Calculations on wurtzite Al0.75Sc0.25N alloyed with Zn and Zr at 2.08% and 2.08% of the cation sites, respectively (stress-free, Al34Sc12ZrZnN48 SQS supercell, one configuration) with HSE06 on r²SCAN+rVV10 geometries (remark: this method missed its lab check) yield a calculated bandgap energy (counting any defect levels) of 4.5 eV.
Calculations on the reaction MoH2(EtCp)2* → MoH2(cyclo[C(CHCH3)CHCHCHCH])(EtCp)* + H* on Mo(110) precovered with 9.1 H per nm² (supercell area of 1.75 nm²) with rev-vdW-DF2 yield a d_TS(C-H), breaking bond of 1.59 Å, a magnitude of the TS imaginary frequency with the slab atoms held fixed of 998 1/cm, a net adsorbate charge at the transition state from Bader analysis of -1.55 e and a change in forward activation energy on including zero-point energy of -0.16 eV.
With r²SCAN on HSE06 geometries, we obtain for Tc substituting for Al (Tc(Al)) in aluminum nitride (spin-1/2 center with charge +1, near-Cs symmetry) a total spin-up minus spin-down population of the Al atoms of 0.05 electrons, a total spin-up minus spin-down population of the N atoms of 0.18 electrons and a total spin-up minus spin-down population of the Tc atoms of 0.77 electrons.
With binary-encounter-Bethe (BEB) theory on G0W0 levels//ωB97X-D3(BJ), we obtain for gaseous BH(NEtMe) (name: (ethylmethylamido)hydridoboron) (remark: not checked against measurements) a total ionization cross section at an incident electron energy of 8 eV of 0.0395 Å², a total ionization cross section at an incident electron energy of 10 eV of 0.336 Å², a total ionization cross section at an incident electron energy of 12 eV of 0.834 Å², a total ionization cross section at an incident electron energy of 15 eV of 1.97 Å², a total ionization cross section at an incident electron energy of 20 eV of 4.94 Å² and a total ionization cross section at an incident electron energy of 30 eV of 9.34 Å².
Calculations on gaseous CF3OCHF2 (name: difluoromethyl trifluoromethyl ether) with binary-encounter-Bethe (BEB) theory on G0W0 levels//ωB97X-D3(BJ) (remark: this method missed its lab check) yield a σ_max (total electron-impact ionization) of 10.3 Å².
Calculations on diffusion of Al-site Zn via Al vacancies in theta-aluminium oxide (path: the lowest for long-range travel along one line, charge -4) with DFT-r2SCAN (remark: the pair may not be bound; a rival form or path lies close; not checked against measurements) yield a ΔV_m (> 0 if the migration barrier rises under compression) of 12.1 Å^3, a dE_m/dε for in-plane biaxial strain, (001) plane (ε > 0 in tension) of -289 meV/% and a change in migration barrier per unit tensile strain, uniaxial stress along [100] of 39 meV/%.
With collision-limit rate theory on PBE0-D3(BJ)//ωB97X-D3(BJ), we obtain for the gas-phase ligand exchange CuCl + Ga(CH3)3 → Cu(CH3) + Ga(CH3)2Cl (remark: not checked against measurements; no saddle was found, and the real rate may be far lower; the pair may be trapped as a complex) a log10 k_∞ at 100 °C (upper limit, k_∞ in cm³ molecule⁻¹ s⁻¹) of -9.5, a log10 k_∞ at 200 °C (upper limit, k_∞ in cm³ molecule⁻¹ s⁻¹) of -9.5, a log10 k_∞ at 300 °C (upper limit, k_∞ in cm³ molecule⁻¹ s⁻¹) of -9.5 and a log10 k_∞ at 400 °C (upper limit, k_∞ in cm³ molecule⁻¹ s⁻¹) of -9.4.
Calculations on the Ga–Cr complex (Ga(Si)–Cr(i)) in silicon (charge +1, spin 2, about Cs symmetry, nucleus: Ga with 4 Si at 2.33 to 2.54 Å and 1 Cr at 2.46 Å, part of the defect, 2.46 Å from the atom with the most spin) with DFT-HSE06 (remark: the isotropic part lacks core polarization) yield a gallium-69 contact hyperfine constant of -22.9 MHz and a Ga-69 dipolar hyperfine constant A_dip (A∥ = A_iso + 2A_dip) of -6.65 MHz.